Calculated properties

compound & space group & functional & remark & result \\
\hline
bilayer with YOI on top of BiOI & - & HSE06 with r2SCAN's spin-orbit shift & - & calculated band gap of BiOI 2.01 eV; calculated band gap of YOI 4.44 eV \\
Cmcm ZrSi2(001)/Immm Li2PdO2(001) contact & - & r2SCAN+rVV10 with HSE06 band edges & this method failed a lab check: a barrier's change between two metals on one substrate & Ec − EF at the interface 0.853 eV; EF − Ev at the interface 2.39 eV \\
P4/nmm ZrSiSe(001)/Fm-3m Al(100) junction & - & r2SCAN+rVV10 & - & work of separation per unit area 0.549 J/m²; shortest distance across the interface 2.62 Å; work function difference (ZrSiSe minus Al) 0.588 eV \\
Os/BP(001) Schottky contact & - & r2SCAN meta-GGA & - & areal energy density of the interface 2.12 J/m² \\
Fm-3m TaC(100)/P63/mmc MoTe2(0001) contact & - & r2SCAN+rVV10 with HSE06 band edges & this method failed a lab check: a barrier's change between two metals on one substrate & Ec − EF at the interface 0.235 eV; EF − Ev at the interface 0.973 eV \\
Zr(0001) on Ti2N(111) (anti-rutile structure) & - & r2SCAN+rVV10 & - & interface separation energy 3.57 J/m²; work of adhesion Wad (at most 2γ_metal) 3.57 J/m²; Young contact angle θY 33.6 degrees; interfacial spacing d 1.19 Å \\
Pm-3n Nb3Te(100)/Pnma Ru2Si(001) junction, fit 2 & - & r2SCAN+rVV10 & - & work of separation per unit area 4.27 J/m²; shortest distance across the interface 2.47 Å; work function difference (Nb3Te minus Ru2Si) -0.893 eV \\
Pm-3m Fe4N(111)/P63/mmc C(0001) junction & - & r2SCAN+rVV10 & - & work of separation per unit area 0.420 J/m²; shortest distance across the interface 2.12 Å; work function difference (Fe4N minus C) 0.705 eV \\
Li2PtAl & F-43m & r2SCAN meta-GGA & - & compression modulus 92 GPa \\
P42/mnm GeO2(101)/Pnma GdAlO3(110) junction, fit 2 & - & r2SCAN+rVV10 & - & work of separation per unit area 2.15 J/m²; shortest distance across the interface 1.79 Å; interface dipole 1.40 eV \\
C2/c ZnSiO3(100)/R-3m Ge4As2Te7(0001) junction & - & r2SCAN+rVV10 & - & work of separation per unit area 0.518 J/m²; shortest distance across the interface 2.63 Å; interface dipole 0.934 eV \\
P63mc BeO(11-20)/F-43m BP(100) junction, fit 2 & - & r2SCAN+rVV10 & - & shortest distance across the interface 1.45 Å; interface dipole -1.27 eV \\